Calculated properties

1. Sc4SnGeN (Cmcm): r²SCAN mean bond length at the Ge site for 9-fold coordination 2.997 Å
2. Ti2Hf4SiGe3 (Amm2): r²SCAN mean bond length at the Ge site for 9-fold coordination 2.735 Å
3. La2Y2SnGeO (Cmcm): r²SCAN mean bond length at the Ge site for 9-fold coordination 3.259 Å
4. Ru2Ni6Si3Ge (Pm): r²SCAN mean bond length at the Ge site for 9-fold coordination 2.435 Å, mean bond length at the Si site for 9-fold coordination 2.380 Å